Simulation summary

formula; system; functional; remark; result
AlN(10-10), with one NH2 on each top Al and one H on each top N; "surface N atom (bonded to 2 H and Al, and to Al of the adsorbate; donating an H bond to N; level with the adsorbate-free surface's top heavy atom) beside the adsorbed product of the step N-H* + N-AlEt2* → (N)2AlEt* + C2H6 (earlier: AlEt3 monomer binds at N-H and loses Et as C2H6), coverage 1.08 per nm²"; r²SCAN on r²SCAN+rVV10 geometries; the product may have lower forms; "N Bader charge (ground state) -1.73 e; Bader charge on core-ionised N, counting the hole's positive charge -1.48 e"
amorphous Si3N4 with 4.3 NH2 and 4.3 NH per nm²; "surface N atom (bonded to H and 2 Si, and to Al of the adsorbate; 0.9 Å below the adsorbate-free surface's top heavy atom) beside intact adsorbed AlMe2Cl, coverage 0.86 per nm²"; r²SCAN on r²SCAN+rVV10 geometries; "one small patch, and a learned potential made the glass; the surface is metastable, as it has a lower form"; "N Bader charge (ground state) -2.06 e; Bader charge on core-ionised N, counting the hole's positive charge -1.66 e"
α-cristobalite SiO2(101) with 4.9 single silanols per nm²; "N atom (in C4H13N2Sn; bonded to 2 C and Sn; accepting an H bond from O; one of 2 alike) of the adsorbed product of the step O-Sn(NMe2)3* → O-SnH(NMe2)2* + MeN=CH2 (earlier: Sn(NMe2)4 binds at O-H and loses NMe2 as HNMe2), coverage 0.61 per nm²"; r²SCAN on r²SCAN+rVV10 geometries; the product may have lower forms; "N Bader charge (ground state) -1.22 e; Bader charge on core-ionised N, counting the hole's positive charge -1.17 e; Bader electrons gained by the adsorbate upon core-hole creation (overestimates the charge transfer) 0.14; full span of initial-state N 1s XPS shifts within the set of like atoms (highest − lowest) 0.21 eV"
bare TiN(100); "N atom (bonded to 2 C and Zr, and to Ti of the surface; N-C 1.46 to 1.47 Å, N-Zr 2.33 Å, N-surface Ti 2.26 Å; one of 2 alike) of intact adsorbed ZrCp(NMe2)3, coverage 0.86 per nm²"; r²SCAN on r²SCAN+rVV10 geometries; the hole is probably overscreened in this small cell; "Bader charge on core-ionised N, counting the hole's positive charge -1.21 e; Bader electrons gained by the adsorbate upon core-hole creation (overestimates the charge transfer) 0.67"
pristine NiAl (110) facet; N atom (bonded to 2 N, and to Ni of the surface) of intact adsorbed benzotriazole, at a coverage of 1.08/nm²; r²SCAN on r²SCAN+rVV10 geometries; -; "N Bader charge (ground state) -0.19 e; Bader charge on core-ionised N, counting the hole's positive charge -0.53 e; Bader electrons gained by the adsorbate upon core-hole creation (overestimates the charge transfer) 1.11"
GaN(0001), with H on three in four of the top Ga atoms; "surface N atom (bonded to 4 Ga; 0.8 Å below the surface's top heavy atom; N-Ga 1.88 to 1.99 Å; one of 9 alike)"; r²SCAN on r²SCAN+rVV10 geometries; the slab has an unscreened polarization field; "N Bader charge (ground state) -1.59 e; Bader charge on core-ionised N, counting the hole's positive charge -1.34 e"